Computed values

crystal; space group; case; method; remark; result
β-Si3N4; P63/m; C on Si's site next to Hf on Si's site, charge +1, spin 1/2, about C1 symmetry; r2SCAN on HSE06 geometries; -; "spin population summed over all C atoms 0.00 electrons; spin population summed over all Hf atoms 0.00 electrons; spin population summed over all N atoms 0.99 electrons; spin population summed over all Si atoms 0.01 electrons"
titanium nitride (TiN); Fm-3m, #225; Rh incorporated on the N sublattice (Rh_{N}); r2SCAN; not checked against measurements; Rh impurity formation energy, referenced to bulk Rh and N₂ 6.99 eV
hexagonal La₂O₃; -; Al incorporated on the La sublattice complexed with N incorporated on the O sublattice (Al_{La}–N_{O}), charge +4, at a 4-fold site of O, C1 symmetry, local vibrational mode: the highest of 6; PBEsol at r2SCAN's lattice; its lab check passed, but had no case like this; harmonic frequency ω 1161 cm-1
bare NiSi(010), in the setting Pnma, whose b is the shortest axis; -; F atom (bonded to Ta, and to Si of the surface) of intact adsorbed TaF5, coverage 0.89 per nm²; PBEsol ΔSCF on r2SCAN+rVV10 geometries; "its lab check passed, but had no case like this; the thin slab distorts; the surface is metastable, as it has a lower form; partly dissociated, with a bond stretched by over 18%; at best metastable, as a reacted form is lower"; F 1s core-level binding energy relative to E_F (calibrated against one experimental peak) 686.08 eV
Ga vacancy with added 2 H near the interface of pseudomorphic Al0.25Ga0.75N on GaN(0001); -; 4.2 Å into the Al0.25Ga0.75N from interface 1, the Ga face, (0001), of GaN against Al0.25Ga0.75N; HISS; "one site in one model; the defect moves or rebonds away from this site; a broken-symmetry spin state; not checked against measurements"; energy to remove 2 H atoms to the free-atom limit, Fermi level at the top of the GaN valence band 7.18 eV
gas-phase ion-pair formation e⁻ + Mo(CO)₅·C5H5N → Mo(CO)₅⁻ + C5H5N⁺ + e⁻; -; py: pyridine; B2GP-PLYP-D3(BJ)//ωB97X-D3(BJ); not checked against measurements; 0 K thermochemical threshold energy 8.77 eV
gaseous CHF=CH; -; name: 2-fluorovinyl radical; G0W0@ωB97X-D3(BJ)//ωB97X-D3(BJ); not checked against measurements; "binding energy of occupied level 7, counted from the highest, with levels of like energy grouped 18.0 eV; binding energy of occupied level 8, counted from the highest, with levels of like energy grouped 18.3 eV; binding energy of occupied level 9, counted from the highest, with levels of like energy grouped 20.2 eV; binding energy of occupied level 10, counted from the highest, with levels of like energy grouped 20.7 eV; binding energy of occupied level 11, counted from the highest, with levels of like energy grouped 24.8 eV; binding energy of occupied level 12, counted from the highest, with levels of like energy grouped 25.4 eV"
one Pt adatom on strained Mo(110) (ε_xx = ε_yy = +1.5%); -; -; transition-state theory on RPBE with r2SCAN+rVV10's prefactor; not checked against measurements; "adatom hop rate per path along the easy diffusion direction at 25 °C 5100 s⁻¹; adatom hop rate per path along the easy diffusion direction at 100 °C 230000 s⁻¹; adatom hop rate per path along the easy diffusion direction at 250 °C 1.8e+07 s⁻¹; adatom hop rate per path along the easy diffusion direction at 400 °C 2.1e+08 s⁻¹"